First-principles data

Sb2O2BrI (space group P4mm) was studied in PET-OMat-S+D3(BJ) (machine-learned potential), where its atomic volume equals 21.2 Å³ per atom.

Hg3ZnCdSeTe4 (space group Cm) was studied in PBEsol, where its ΔE_f equals -0.20 eV/atom.

Within HSE06@PBE, a slab cut parallel to the (100) plane of GaAl2As3 (about 10 Å thick ({110} on the underlying cubic axes), with Sb for the outermost As) is found to have a calculated electronic band gap of 0.95 eV.

The (001) surface of PdNiGe (space group P4/nmm) (18.6 Å film) was studied in PBE (remark: doubtful: it includes the strain energy of another functional's geometry), where its surface formation energy equals 0.99 J/m².

Within LDA, substitutional Se on the Cl site (next to 2 Zn) in ordered Mg0.5Zn0.5Cl2 (space group P-4m2) (3.12% Se) is found to have a total magnetic moment per cell of 1 Bohr magnetons and a largest atomic spin magnetic moment of 0.793 Bohr magnetons.

The (100) surface of CsNa3O2 (space group C2/m) (6.7 Å film) was studied in PBEsol, where its valence band maximum below the vacuum level equals 2.42 eV.

Within PBE, a (100) slab of SnGeSi (space group Ima2) (6.2 Å film, hydrogen-capped) is found to have an electron affinity χ of 3.41 eV.

Within r2SCAN, Hf substituting for Lu in LuN (space group I4/mmm) (under -0.8% of biaxial strain in the (001) plane, 25% Hf) (remark: doubtful) is found to have a DOS near E_F (about ±0.4 eV) of 0.133 states/eV per atom.

A (11-20) slab of TaAl (space group R-3m) (5.8 Å film) was studied in PBE, where its DOS near E_F (about ±0.2 eV) equals 0.810 states/eV per atom.

Substitutional In on the Cd site (next to 6 Se) in ordered CdSe0.75S0.25 (space group Pm-3m) (25% In) was studied in PBE, where its DOS near E_F (about ±0.4 eV) equals 0.138 states/eV per atom.

A substitutional Fe dopant in Ni (space group Fm-3m) (1 in 27) was studied in PBE, where its DOS near E_F (about ±0.4 eV) equals 1.417 states/eV per atom, its spin polarisation in the vicinity of the Fermi level equals -67.01 %, its total magnetic moment per cell equals 19.41 Bohr magnetons and its largest atomic spin magnetic moment equals 2.825 Bohr magnetons.

A neutral missing O atom (5-fold site) in LaYAl2O6 (space group R32) (40-atom cell, from the pure elements) was studied in MACE-MPA-0 (machine-learned potential), where its defect formation enthalpy ΔH_f equals 6.45 eV.